gaseous Ru(thd)2, thd: 2,2,6,6-tetramethyl-3,5-heptanedionato by PBE0-D3(BJ) → distance from the central Ru to the ligand O atom 1.976 Å, IAO atomic charge at the Ru centre 0.95 e, net Bader charge on the Ru center 1.26 e
gas-phase oxygen transfer Ru(PhEt) + N2O → RuO(PhEt) + N2, PhEt: ethylbenzene by ωB97X-D3(BJ) → interatomic distance R(Ru-O) of the newly created bond in the first product 1.71 Å, Ru-O Mayer BO (bond formed, product 1) 1.80, partial atomic charge (Hirshfeld) on Ru in product 1 0.35 e
gaseous RuOF4⁺, doublet, cation of: tetrafluorooxoruthenium by ωB97X-D3(BJ) → interatomic distance d(Ru-O) 1.580 Å, Ru–F distance (center to ligand) 1.779 Å, θ_min(F–Ru–F) 85 degrees, max. bond angle F-Ru-F 145 degrees, smallest F–Ru–O bond angle 107 degrees, largest F–Ru–O bond angle 108 degrees
gaseous Ru(O)H, name: hydridooxoruthenium by ωB97X-D3(BJ) → interatomic distance d(Ru-O) 1.669 Å, interatomic distance d(Ru-H) 1.595 Å, H–Ru–O interatomic angle 105 degrees